First-principles data

formula	case	theory	remark	result
monoclinic gallium oxide	gallium-site molybdenum (Mo_Ga), on the Ga site with 4 O neighbours at a mean 1.84 Å, net spin 0 μB at charge +3 and 1 μB at charge +2, in a metastable form at charge +2	DD-r²SCAN	the host also self-traps holes; such values missed their lab check	vertical emission energy for recombination of a valence band hole with the defect in charge state +2 0.95 eV; optical ionization energy (vertical) for hole detrapping from charge +3 3.57 eV
monoclinic hafnium oxide	complex formed by hafnium-site silicon and oxygen-site carbon (Si_Hf–C_O), on the O site with 4 Hf neighbours at a mean 2.20 Å, net spin 1 μB at charge +1 and 0 μB at charge 0	HISS	it has rearranged away from the named sites; one charge is never the lowest (negative U); the host also self-traps holes; such values missed their lab check	vertical emission energy for recombination of a valence band hole with the defect in charge state 0 2.98 eV; optical ionization energy (vertical) for hole detrapping from charge +1 5.51 eV